When the surface reaction Ir(CH2CHCH2)2* + H* ⟶ Ir(CH2CHCH2)* + CH3CHCH2* on the Ir(100) slab is calculated with r2SCAN+rVV10//rev-vdW-DF2 (remark: the same calculation in rev-vdW-DF2 missed its lab check; only an estimate, as no saddle converged), the activation barrier from the separately adsorbed reactants is 1.38 eV.
We ran RPBE//rev-vdW-DF2 on the conversion of adsorbed MoF5 and adsorbed SiI3 into adsorbed MoF4 and adsorbed SiFI3 on Si-terminated Mo5Si3(110) and found that its activation barrier from the separately adsorbed reactants is 0.64 eV.
When the reaction Ni(EtCp)2* + H* → Ni(EtCp)* + EtCpH* on Ni/Si-terminated NiSi(111) precovered with 2.6 H per nm² (1.54 nm² cell, EtCpH: 1-ethylcyclopentadiene) is calculated with optB88-vdW//rev-vdW-DF2 (remark: the same calculation in rev-vdW-DF2 missed its lab check on clean surfaces' barriers; the layer rearranges into a higher form than its reference, and a lower one may exist; the barrier may be too low, as DFT didn't follow the whole path; DFT didn't follow the whole path; the saddle is mainly another motion than the bond's breaking), the activation barrier from the separately adsorbed reactants is 1.11 eV.
We ran rev-vdW-DF2 on the AlH(CH3)2Cl + RuCl3 → Ru(CH3)Cl3 + AlH(CH3)Cl reaction with all species adsorbed on Al/Ru-terminated RuAl(110) (remark: this method missed its lab check; only an estimate, as no saddle converged) and found that its activation barrier from the separately adsorbed reactants is 0.33 eV.
When the reaction Ru(EtCp)(dmpd)* + O* → Ru(EtCp)* + CH3C(CH2)CHC(CH3)CH2O* on Ru(10-11) (dmpd: 2,4-dimethylpentadienyl) is calculated with RPBE//rev-vdW-DF2 (remark: only an estimate, as no saddle converged), the activation barrier from the separately adsorbed reactants is 0.41 eV.
When the reaction TaCp2* + H* → Ta(Cp)* + CpH* on Si-terminated TaSi2(10-12) is calculated with rev-vdW-DF2 (remark: this method missed its lab check; the saddle is only one stage's, and another may be higher; the barrier may be far too high, as the path may not begin at the reactant's lowest pose; DFT didn't follow the whole path), the activation barrier from the separately adsorbed reactants is 1.05 eV.
When the reaction Mo(CH2CHCH2)Cp(CO)2* + H* → Mo(CH2CHCH2)(CO)2* + CpH* on Mo(321) precovered with 10.8 H per nm² (1.67 nm² cell) is calculated with r2SCAN+rVV10//rev-vdW-DF2 (remark: the same calculation in rev-vdW-DF2 missed its lab check on clean surfaces' barriers; an adsorbate's ring lies on the surface, and has nearly left its metal; the barrier may be too high, as the path starts above the reactants' lowest state; a lower path, on which other bonds change too, may exist; the barrier may be too low, as DFT didn't follow the whole path; DFT didn't follow the whole path), the activation barrier from the separately adsorbed reactants is 2.15 eV.
We ran r2SCAN+rVV10//rev-vdW-DF2 on NH3* + O* -> NH2* + OH* on Hf/N-terminated HfN (100) (remark: the same calculation in rev-vdW-DF2 missed its lab check; a lower minimum lies just before the saddle; the top lies below the separated reactants or products) and found that its activation barrier from the separately adsorbed reactants is -0.50 eV.
We ran RPBE//rev-vdW-DF2 on the surface step SiH4* + F* → SiH3* + HF* on Si-terminated tetragonal MoSi2(112) with 9.7 F per nm² already adsorbed (1.24 nm² cell) (remark: the surface itself rearranges; the layer rearranges into a higher form than its reference, and a lower one may exist; may include a further rebuilding of the surface) and found that its activation barrier from the separately adsorbed reactants is 2.43 eV, its reverse activation barrier from the separately adsorbed products is 1.74 eV and its energy of the transition state less that on the clean surface, both relative to the gas is 1.48 eV.
When the Si2H6* + Cl* → SiH3SiH2* + HCl* step on Si-terminated NbSi2(10-12) bearing a Cl precoverage of 9.1 atoms per nm² (1.53 nm² cell) is calculated with optB88-vdW//rev-vdW-DF2 (remark: the same calculation in rev-vdW-DF2 missed its lab check on clean surfaces' barriers; the surface itself rearranges; the layer rearranges into a lower form than its reference; an adsorbed state may be short-lived; it may split as it lands; the layer rearranges into a higher form than its reference, and a lower one may exist; the layer has a lower arrangement that the search missed; the barrier may be too high, as the path starts above the reactants' lowest state; the search may have missed a lower arrangement of the layer; may include a further rebuilding of the surface), the activation barrier from the separately adsorbed reactants is 2.46 eV.
When the reaction NiCp2* + H* → Ni(Cp)* + CpH* on Ni(111) is calculated with optB88-vdW//rev-vdW-DF2 (remark: the same calculation in rev-vdW-DF2 missed its lab check; the path may rise further; only an estimate, as no saddle converged), the activation barrier from the separately adsorbed reactants is 0.73 eV.
We ran r2SCAN+rVV10//rev-vdW-DF2 on the reaction H2O* + I* → HI* + OH* on Al-terminated Ni2Al3(10-11) (remark: the same calculation in rev-vdW-DF2 missed its lab check; a lower minimum lies just before the saddle) and found that its activation barrier from the separately adsorbed reactants is 0.92 eV.
We ran optB88-vdW//rev-vdW-DF2 on the reaction Ta(CH3O)N* + H* → TaN* + CH3OH* on N-terminated ε-TaN(10-11) (remark: the same calculation in rev-vdW-DF2 missed its lab check; a much lower path may exist) and found that its activation barrier from the separately adsorbed reactants is 3.02 eV.
We ran RPBE//rev-vdW-DF2 on the reaction Ti(CH3)Cl3* + H* → Ti(CH3)Cl2* + HCl* on Al-terminated Al3Ti(110) precovered with 17.1 H per nm² (1.4 nm² cell) (remark: the barrier may be too high, as the path starts above the reactants' lowest state; the surface itself rearranges; the layer rearranges into a higher form than its reference, and a lower one may exist; the search may have missed a lower arrangement of the layer; a lower path, on which other bonds change too, may exist) and found that its activation barrier from the separately adsorbed reactants is 2.88 eV.
When the reaction Rh(CH2CHCHCH2)(Cp)* + O* → Rh(CH2CHCHCH2)* + cyclo[CH(O)CHCHCHCH]* on Rh(111) precovered with 10.2 O per nm² (1.57 nm² cell) is calculated with r2SCAN+rVV10//rev-vdW-DF2 (remark: the same calculation in rev-vdW-DF2 missed its lab check on clean surfaces' barriers; an adsorbate's ring lies on the surface, and has nearly left its metal; the barrier may be too high, as the path starts above the reactants' lowest state; the barrier may be too low, as DFT didn't follow the whole path; DFT didn't follow the whole path; the slab's lower magnetic state isn't used), the activation barrier from the separately adsorbed reactants is 1.86 eV.
When the reaction Si3H8* + Br* → SiH3SiH2SiH2* + HBr* on Si-terminated Mo3Si(110) precovered with 7.4 Br per nm² (1.35 nm² cell) is calculated with RPBE//rev-vdW-DF2 (remark: it may split as it lands; the barrier may be too high, as the path starts above the reactants' lowest state; the layer rearranges into a higher form than its reference, and a lower one may exist), the activation barrier from the separately adsorbed reactants is 3.19 eV.
When the elementary step HfF4(ads) + SiH3(ads) → HfF3(ads) + SiH3F(ads) on Si-terminated HfSi(210) (b < c < a axis setting) is calculated with RPBE//rev-vdW-DF2, the activation barrier from the separately adsorbed reactants is 0.93 eV.
We ran r2SCAN+rVV10//rev-vdW-DF2 on the reaction TaBr5* + H* → TaBr4* + HBr* on Al-terminated Al3Ta(110) precovered with 17.2 H per nm² (1.4 nm² cell) (remark: the same calculation in rev-vdW-DF2 missed its lab check on clean surfaces' barriers; the surface itself rearranges; the layer rearranges into a higher form than its reference, and a lower one may exist; it may split as it lands; the barrier may be too high, as the path starts above the reactants' lowest state; close to its periodic image, so may depend on the cell's size; the search may have missed a lower arrangement of the layer; may include a further rebuilding of the surface; the path's real top is probably higher; only an estimate, as no saddle converged) and found that its activation barrier from the separately adsorbed reactants is 3.53 eV.
When the reaction NH2* + O* → NH* + OH* on Si-terminated ZrSi2(021) (axes c < a < b) is calculated with RPBE//rev-vdW-DF2, the activation barrier from the separately adsorbed reactants is 0.92 eV.
When the surface reaction of acac ligands with adsorbed HCOOH to adsorbed Hacac and HCOO on Pt(111) (Hacac: acetylacetone (enol), acac: acetylacetonate) is calculated with optB88-vdW//rev-vdW-DF2 (remark: the same calculation in rev-vdW-DF2 missed its lab check), the activation barrier from the separately adsorbed reactants is 0.02 eV.
When the reaction Al(CH3CH(CH2)CH3)3Cl* + Ni(tmeda)Cl* → Ni(CH3CH(CH2)CH3)(tmeda)Cl* + Al(CH3CH(CH2)CH3)2Cl* on Al-terminated NiAl(100) (tmeda: tetramethylethylenediamine) is calculated with r2SCAN+rVV10//rev-vdW-DF2 (remark: the same calculation in rev-vdW-DF2 missed its lab check; close to its periodic image, so may depend on the cell's size; only an estimate, as no saddle converged), the activation barrier from the separately adsorbed reactants is 3.05 eV.
When the reaction TiBr4* + SiI3* → TiBr3* + SiBrI3* on Si/Ti-terminated C54-TiSi2(131) (axes a < b < c) is calculated with r2SCAN+rVV10//rev-vdW-DF2 (remark: the same calculation in rev-vdW-DF2 missed its lab check; a reactant or product has no intact minimum; further bonds break past the saddle), the activation barrier from the separately adsorbed reactants is 1.13 eV.
We ran r2SCAN+rVV10//rev-vdW-DF2 on the reaction PtF6* + H* → PtF5* + HF* on Si-terminated PtSi(011) (axes b < a < c) precovered with 2.5 H per nm² (1.58 nm² cell) (remark: the same calculation in rev-vdW-DF2 missed its lab check on clean surfaces' barriers; it may split as it lands; a lower path, on which other bonds change too, may exist; the path may rise further; only an estimate, as no saddle converged; further bonds break past the saddle) and found that its activation barrier from the separately adsorbed reactants is 1.30 eV.
When the reaction RuCl4* + Si* → RuCl3* + SiCl* on Ru/Si-terminated CsCl-type RuSi(110) precovered with 14.4 Si per nm² (0.97 nm² cell) is calculated with RPBE//rev-vdW-DF2 (remark: the surface itself rearranges; an adsorbed state may be short-lived; only an estimate, as no saddle converged), the activation barrier from the separately adsorbed reactants is 2.22 eV.